First-principles data

Within TASK, ordered Cs0.4Li0.6At in #12 is found to have a hole effective mass m_h* harmonically averaged over directions of 1.052 m0.
Within PBEsol, ordered BaPbHf1.5Zr0.5O6 in #115 (remark: doubtful) is found to have a hole effective mass m_h* harmonically averaged over directions of 1.582 m0.
Within rVV10, a sheet of Sb2Se3 in P21/c (1 layer) is found to have a hole effective mass m_h* harmonically averaged over directions of 0.385 m0.
ordered AgZn2Al0.5Ga0.5Se4 in #38 was studied in HSE06, where its hole effective mass m_h* harmonically averaged over directions equals 0.378 m0 and its E_mix (ref. AgZn2AlSe4 and AgZn2GaSe4, both I-42m) equals 0.066 meV atom⁻¹.
O8 Si1 Sr1 V2 in #147 was studied in PBEsol (remark: doubtful), where its hole effective mass m_h* harmonically averaged over directions equals 1.792 m0.
A sheet of In2SSe2 in C2/m (2 layers) was studied in r²SCAN+rVV10, where its hole effective mass m_h* harmonically averaged over directions equals 0.332 m0.
Within PBEsol+D3, Ga1 S2 in #2 (remark: doubtful) is found to have a hole effective mass m_h* harmonically averaged over directions of 2.645 m0.
Within r2SCAN, MgTl2SiTe3Se in Cm is found to have a hole effective mass m_h* harmonically averaged over directions of 0.554 m0, a polycrystalline shear modulus in the Voigt-Reuss-Hill approximation of 12.04 GPa, a VRH Young's modulus of 30.47 GPa, an E_mix (ref. MgTl2SiTe4 and MgTl2SiSe4, both I-42m) of 4.361 meV atom⁻¹, a Poisson's ratio from the Hill-averaged bulk and shear moduli of 0.265 and a polycrystalline longitudinal elastic wave velocity v_l of 2.485 km/s.
Within PBEsol, ordered Cd0.75Zn0.25Te in #8 is found to have a hole effective mass m_h* harmonically averaged over directions of 0.178 m0.
Within LDA, I4 Li1 Y1 in #10 is found to have a hole effective mass m_h* harmonically averaged over directions of 0.660 m0.
Within r2SCAN, Ag1 Li2 S3 Se1 V1 in #8 (remark: doubtful) is found to have a hole effective mass m_h* harmonically averaged over directions of 1.385 m0.
Ag2 Cu1 In1 Se4 Ti1 in #111 was studied in rMS-RPBEl (remark: doubtful), where its hole effective mass m_h* harmonically averaged over directions equals 1.466 m0.
In2Ga2BAs5 in Cm was studied in r²SCAN+SOC, where its hole effective mass m_h* harmonically averaged over directions equals 0.078 m0.
NaRaIrH6 in F-43m was studied in r2SCAN (remark: doubtful), where its hole effective mass m_h* harmonically averaged over directions equals 5.534 m0.
An ultrathin sheet of S2 Sn1 in #166 (thickness 1 layer) was studied in TASK, where its hole effective mass m_h* harmonically averaged over directions equals 0.491 m0.
Within r2SCAN, ordered CuGa2PSe1.5S0.5 in #5 is found to have a hole effective mass m_h* harmonically averaged over directions of 0.288 m0, a polycrystalline shear modulus in the Voigt-Reuss-Hill approximation of 39.59 GPa, a VRH Young's modulus of 101.6 GPa, an E_mix (ref. CuGa2PSe2 and CuGa2PS2, both I-4m2) of 0.421 meV atom⁻¹, a Poisson's ratio from the Hill-averaged bulk and shear moduli of 0.283 and a polycrystalline longitudinal elastic wave velocity v_l of 5.153 km/s.
Pt1 S6 Sn2 in #148 was studied in rev-vdW-DF2, where its hole effective mass m_h* harmonically averaged over directions equals 0.519 m0.
An ultrathin sheet of O5 V2 in #14 (thickness 1 layer) was studied in N12 (remark: doubtful), where its hole effective mass m_h* harmonically averaged over directions equals 6.250 m0.
V2MoWO10 in P-4 was studied in BEEF-vdW (remark: doubtful: the gap is so narrow that the bands may be inverted), where its hole effective mass m_h* harmonically averaged over directions equals 2.401 m0.
S7 Se1 Sn3 Zr1 in #6 was studied in HISS (remark: doubtful), where its hole effective mass m_h* harmonically averaged over directions equals 0.514 m0.
ordered BaZn0.75Cd0.25OS in #8 was studied in BLYP (remark: doubtful), where its hole effective mass m_h* harmonically averaged over directions equals 2.683 m0.
Within r2SCAN, Br2 Cl3 Cs2 F1 in #156 (remark: doubtful) is found to have a hole effective mass m_h* harmonically averaged over directions of 8.714 m0.
Within PBEsol, O8 Sn1 Ti1 Zr2 in #21 (remark: doubtful) is found to have a hole effective mass m_h* harmonically averaged over directions of 6.505 m0.
Ru1 Se4 W2 in #2 was studied in r2SCAN, where its hole effective mass m_h* harmonically averaged over directions equals 0.790 m0.